nitrided SiO2 on Si(001), mean line of the regular Si atoms inside the Si in a stack / HSE06 ΔSCF (remark: one small model of the interface) / Si 2p XPS peak position in binding energy (Si VBM at zero, calibrated to one measured peak) 99.14 eV